According to r²SCAN+rVV10//rev-vdW-DF2, SiH2I2* → SiH2I* + I* on Si-terminated tetragonal WSi2(112) with 5.6 I/nm² preadsorbed (1.24 nm² cell) (remark: the same calculation in rev-vdW-DF2 missed its lab check on clean surfaces' barriers; the surface itself rearranges; the layer has a lower arrangement that the search missed; the layer rearranges into a higher form than its reference, and a lower one may exist; may include a further rebuilding of the surface) has an activation barrier from the adsorbed reactant of 1.73 eV. At the HSE06 ΔSCF on r²SCAN+rVV10 geometries level, a surface Hf atom (bonded to 5 O and N, and to Cl of the adsorbate; 1.3 Å below the adsorbate-free surface's top heavy atom; one of 2 alike) beside intact adsorbed HfCl4 on amine-functionalized monoclinic HfO2(001) bearing 3.8 bridging NH2 and 3.8 bridging OH groups per square nanometer (coverage 0.95 per nm²) (remark: its lab check passed, but had no case like this; the surface is metastable, as it has a lower form; its calibration, in a metal, may not carry over; less sure for a transition metal in a compound) shows a core-level Hf 4f7/2 binding energy (from the vacuum level of the adsorbate-free surface, calibrated to one measured line) of 20.53 eV. According to r²SCAN ΔSCF on HSE06 geometries, a Ga atom (bonded to 3 N at 1.87 to 1.88 Å; 0.0 Å from the defect's centre; 1.2 Å into the GaN from the interface at the Ga face (0001) of GaN) at a Ga dangling bond (backed by three N) (charge +1; 1.2 Å into the GaN from the interface at the Ga face (0001) of GaN) in a stack of HfO2-covered GaN(0001) (remark: atoms' shifts narrowly missed their lab check; one small model of the interface) has a core-level Ga 2p binding-energy shift (relative to the same atom without the defect) of 1.47 eV. According to HSE06 hybrid DFT, the (Cr_{i}–Sn_{Si}) defect complex in diamond cubic elemental silicon (charge +1, spin 5/2, about C2v symmetry, nucleus: Sn with 4 Si at 2.52 to 2.61 Å and 1 Cr at 2.84 Å, part of the defect, 2.84 Å from the atom with the most spin) (remark: the isotropic part lacks core polarization) has a principal ¹¹⁹Sn hyperfine value (smallest in size) of -2.45 MHz, a principal ¹¹⁹Sn hyperfine value (middle in size) of 32.4 MHz and a principal ¹¹⁹Sn hyperfine value (largest in size) of 46.7 MHz. At the r2SCAN meta-GGA level, w-Zn0.67Mg0.33O with 4.17% Ge and 4.17% compensating vacancies on the cation sublattice (stress-free, one quasi-random Zn28Mg16Ge2O48 cell) (remark: not checked against measurements) shows a longitudinal sound speed along c at open circuit of 6.33 km/s. At the DFT-LDA level, beryllium-doped ZrO2 in the polar Pca2_1 phase, Be on 3.12% of cation sites with compensating V_O on 1.56% of O sites ((001) film at -2% biaxial strain, one quasi-random Zr31BeO63 cell, lowest unconstrained path found for polarization reversal in 32 formula units) (remark: not checked against measurements) shows a switching barrier of 10.6 meV per formula unit. According to ωB97M-V//ωB97X-D3(BJ), the TiI4···GeH2 reactant complex on the gas-phase insertion pathway to Ti(GeH2I)I3 (singlet) (remark: not checked against measurements) has an enthalpy at 298 K relative to the separated reactants of -81.1 kJ/mol. At the r2SCAN meta-GGA level, an added Pt atom in a-NbN (relaxed from the largest voids, mean over sites) (remark: a learned potential made the glass) shows a Bader charge of Pt (at the easiest hop's saddle) of -0.82 e, a Bader volume of Pt (at the easiest hop's saddle) of 20.9 Å³, a magnetic moment of Pt (at the easiest hop's saddle) of 0 μB and a distance from Pt to its nearest atom (at the easiest hop's saddle) of 2.22 Å. According to r²SCAN+rVV10, one S atom on free-standing monolayer h-BN with a four-atom hole (one B and its three neighbours) (at the transition state for passing through) (remark: bonds of the sheet break open) has a distance from the sheet's mid-plane of 0.00 Å, a Bader charge of S of -1.33 e, a magnetic moment in the PAW sphere of S of 0.00 μB, a shortest distance from the guest S to the sheet's B of 1.76 Å, a largest displacement of an atom of the sheet of 0.36 Å and a deformation energy of the sheet of 1.79 eV. According to HSE06 hybrid DFT, the (Ta_{Hf}–Al_{Hf}) defect complex in ordered Hf0.5Zr0.5O2 [Pc] (polar orthorhombic phase, Hf and Zr in alternate (001) planes, charge -1, spin 1/2, about C1 symmetry, nucleus: Zr with 7 O at 2.08 to 2.29 Å, 3.39 Å from the atom with the most spin) (remark: hardly checked against measurements for such a metal; the isotropic part is numerically unsure by about 3 MHz; the isotropic part lacks core polarization) has an isotropic ⁹¹Zr hyperfine coupling a of -6.57 MHz. At the r2SCAN meta-GGA level, near-interface Al vacancy in Al2O3/Al0.25Ga0.75N(0001) (6.0 Å into the Al0.25Ga0.75N from interface 1, the Ga face, (0001), of Al0.25Ga0.75N against Al2O3, at a site bonded to 4 N) (remark: one site in one model; a metastable level in HSE06; the defect moves or rebonds away from this site; a broken-symmetry spin state; the same calculation in HSE06 missed its lab check) shows a transition level above valence band of Al0.25Ga0.75N (+2/+1) of 0.28 eV. At the optB88-vdW//rev-vdW-DF2 level, the decomposition of CH3CCH3* into CH3CCH2* and H* over the Mo/Si-terminated (110) facet of MoSi2 in its tetragonal phase (remark: not checked against measurements) shows a reaction energy (each species adsorbed separately) of 0.04 eV. According to ωB97X-D3(BJ), the metathesis reaction Sn(CH3)2Cl2 + Al(CH3)3 → Sn(CH3)3Cl + Al(CH3)2Cl in the gas phase has a reaction entropy at 298 K and 1 bar of 2.2 J/(mol K) and a zero-point contribution to the reaction enthalpy of 3.3 kJ/mol. According to RPBE//rev-vdW-DF2, the bond-breaking step MoOCl3* → MoOCl2* + Cl* on zinc-precovered molybdenum (110), 14.3 Zn nm⁻² (1.12 nm² cell) has an activation barrier from the adsorbed reactant of 0.30 eV, an energy of the transition state relative to the gas-phase reactant of -0.13 eV and an energy of the transition state less that on the clean surface, both relative to the gas of 2.88 eV. At the r²SCAN+rVV10 level, 1T-SnS2 monolayer, free-standing, with adjacent upper-face and lower-face S vacancies at minimum separation and one V atom (at its deepest site) (remark: the spin state depends on the k-mesh; a lower state that displaces an atom of the sheet isn't counted) shows a Hirshfeld moment of V of 1.87 μB and a net spin moment of 3 μB. According to PBEsol on HSE06 geometries, the (V_{Y}–Hf_{Y}) defect complex in cubic yttrium(III) oxide (charge -1, spin 1/2, on the Y site with 6 O at a mean 2.28 Å and the Y site with 6 O at a mean 2.28 Å, about C1 symmetry) (remark: this charge is never the stable one) has a net spin on all the Hf atoms of 0.00 electrons, a net spin on all the O atoms of 1.02 electrons and a net spin on all the Y atoms of -0.02 electrons.